DFT results

compound; symmetry; system; theory; remark; result
Cu; Fm-3m; ordered alloy formed by replacing 1 out of every 16 Cu atoms with Al, neutral Cu15Al cell of symmetry Im-3m, in tension along [110], other stresses relaxed; r2SCAN meta-GGA; -; "lateral strain ε_lat normal to the plane containing the load axis and [001] at 8.1% longitudinal tensile strain 2.3 %; lateral strain ε_lat normal to the plane containing the load axis and [001] at 8.8% longitudinal tensile strain 2.6 %; lateral strain ε_lat normal to the plane containing the load axis and [001] at 10% longitudinal tensile strain 3.6 %"
AlCo; Pm-3m; under a constant hydrostatic pressure of 8 GPa, in tension along [111], other stresses relaxed, stress and strain counted from the hydrostatic state; r2SCAN meta-GGA; run without spin, though a magnetic state lies lower at the highest stress; "lateral strain ε_lat normal to the plane containing the load axis and [1-10] at 1% longitudinal tensile strain -0.2 %; lateral strain ε_lat normal to the plane containing the load axis and [1-10] at 2.5% longitudinal tensile strain -0.5 %; lateral strain ε_lat normal to the plane containing the load axis and [1-10] at 5% longitudinal tensile strain -0.9 %; lateral strain ε_lat normal to the plane containing the load axis and [1-10] at 7.5% longitudinal tensile strain -1.4 %; lateral strain ε_lat normal to the plane containing the load axis and [1-10] at 10% longitudinal tensile strain -1.9 %; lateral strain ε_lat normal to the plane containing the load axis and [1-10] at 12.5% longitudinal tensile strain -2.4 %"
V; Im-3m; in tension along [111], other stresses relaxed; r2SCAN meta-GGA; -; "lateral strain ε_lat normal to the plane containing the load axis and [1-10] at 1% longitudinal tensile strain -0.5 %; lateral strain ε_lat normal to the plane containing the load axis and [1-10] at 2.5% longitudinal tensile strain -1.1 %; lateral strain ε_lat normal to the plane containing the load axis and [1-10] at 5% longitudinal tensile strain -2.1 %; lateral strain ε_lat normal to the plane containing the load axis and [1-10] at 5.6% longitudinal tensile strain -2.4 %; lateral strain ε_lat normal to the plane containing the load axis and [1-10] at 6.2% longitudinal tensile strain -2.7 %; lateral strain ε_lat normal to the plane containing the load axis and [1-10] at 6.9% longitudinal tensile strain -3.0 %"
GaSb; F-43m; in tension along [211], other stresses relaxed; r2SCAN meta-GGA; -; "lateral strain in the [01-1] direction at 1% elongation -0.3 %; lateral strain in the [01-1] direction at 2.5% elongation -0.7 %; lateral strain in the [01-1] direction at 5% elongation -1.2 %; lateral strain in the [01-1] direction at 7.5% elongation -1.6 %; lateral strain in the [01-1] direction at 10% elongation -1.9 %; lateral strain in the [01-1] direction at 12.5% elongation -2.2 %"
CW; P-6m2; WC-type structure, under a constant hydrostatic pressure of 4 GPa, in tension along [2-1-10], other stresses relaxed, stress and strain counted from the hydrostatic state; r2SCAN meta-GGA; -; "lateral strain in the [0001] direction at 1% elongation -0.1 %; lateral strain in the [0001] direction at 2.5% elongation -0.3 %; lateral strain in the [0001] direction at 5% elongation -0.6 %; lateral strain in the [0001] direction at 7.5% elongation -0.9 %; lateral strain in the [0001] direction at 10% elongation -1.2 %; lateral strain in the [0001] direction at 12.5% elongation -1.5 %"
Mo; Im-3m; ordered alloy with In on 1 of 16 Mo sites, neutral Mo15In cell of symmetry Pm-3m, in tension along [100], other stresses relaxed; r2SCAN meta-GGA; -; "lateral strain in the [010] direction at 12.5% elongation -3.7 %; lateral strain in the [010] direction at 15% elongation -4.6 %"
Ru; P6_3/mmc; ordered alloy formed by replacing 1 out of every 16 Ru atoms with Pd, neutral Ru15Pd cell of symmetry P-6m2, in tension along [0001], other stresses relaxed; r2SCAN meta-GGA; run without spin, though a magnetic state lies lower at the highest stress; "lateral strain in the [2-1-10] direction at 1% elongation -0.2 %; lateral strain in the [2-1-10] direction at 2.5% elongation -0.5 %; lateral strain in the [2-1-10] direction at 5% elongation -1.0 %; lateral strain in the [2-1-10] direction at 7.5% elongation -1.4 %; lateral strain in the [2-1-10] direction at 8.8% elongation -1.6 %; lateral strain in the [2-1-10] direction at 10% elongation -1.9 %"
W; Im-3m; ordered alloy formed by replacing 1 out of every 16 W atoms with V, neutral W15V cell of symmetry Pm-3m, in tension along [100], other stresses relaxed; r2SCAN meta-GGA; -; "lateral strain ε_lat normal to the plane containing the load axis and [010] at 15% longitudinal tensile strain -4.3 %; lateral strain ε_lat normal to the plane containing the load axis and [010] at 17.5% longitudinal tensile strain -5.2 %; lateral strain ε_lat normal to the plane containing the load axis and [010] at 18.8% longitudinal tensile strain -5.6 %; lateral strain ε_lat normal to the plane containing the load axis and [010] at 20% longitudinal tensile strain -6.1 %"
ZrN; Fm-3m; in tension along [110], other stresses relaxed; r2SCAN meta-GGA; past the first instability in r2SCAN; "lateral strain ε_lat normal to the plane containing the load axis and [001] at 22.5% longitudinal tensile strain -5.2 %; lateral strain ε_lat normal to the plane containing the load axis and [001] at 25% longitudinal tensile strain -5.6 %; lateral strain ε_lat normal to the plane containing the load axis and [001] at 27.5% longitudinal tensile strain -6.0 %; lateral strain ε_lat normal to the plane containing the load axis and [001] at 30% longitudinal tensile strain -6.0 %; lateral strain ε_lat normal to the plane containing the load axis and [001] at 32.5% longitudinal tensile strain -5.9 %; lateral strain ε_lat normal to the plane containing the load axis and [001] at 35% longitudinal tensile strain -5.7 %"
FeAl; Pm-3m; in tension along [110], other stresses relaxed; r2SCAN meta-GGA; "a lower, probably false magnetic state was set aside; run without spin, though a magnetic state lies lower at the highest stress; past the first instability in r2SCAN"; "lateral strain in the [001] direction at 22.5% elongation -5.3 %; lateral strain in the [001] direction at 25% elongation -5.5 %; lateral strain in the [001] direction at 27.5% elongation -5.7 %; lateral strain in the [001] direction at 30% elongation -5.9 %; lateral strain in the [001] direction at 32.5% elongation -6.3 %"
AlAs; F-43m; in compression along [100], other stresses relaxed; r2SCAN meta-GGA; -; "transverse strain perpendicular to the loading direction and to [010] at 0.8% compressive strain 0.3 %; transverse strain perpendicular to the loading direction and to [010] at 2% compressive strain 0.7 %; transverse strain perpendicular to the loading direction and to [010] at 4% compressive strain 1.4 %; transverse strain perpendicular to the loading direction and to [010] at 6% compressive strain 2.1 %; transverse strain perpendicular to the loading direction and to [010] at 8% compressive strain 2.9 %; transverse strain perpendicular to the loading direction and to [010] at 10% compressive strain 3.7 %"
AlCTi2; P6_3/mmc; MAX-phase structure, in tension along [10-10], other stresses relaxed; r2SCAN meta-GGA; -; "lateral strain ε_lat normal to the plane containing the load axis and [-12-10] at 1% longitudinal tensile strain -0.2 %; lateral strain ε_lat normal to the plane containing the load axis and [-12-10] at 2.5% longitudinal tensile strain -0.4 %; lateral strain ε_lat normal to the plane containing the load axis and [-12-10] at 5% longitudinal tensile strain -0.9 %; lateral strain ε_lat normal to the plane containing the load axis and [-12-10] at 7.5% longitudinal tensile strain -1.3 %; lateral strain ε_lat normal to the plane containing the load axis and [-12-10] at 10% longitudinal tensile strain -1.7 %; lateral strain ε_lat normal to the plane containing the load axis and [-12-10] at 12.5% longitudinal tensile strain -2.2 %"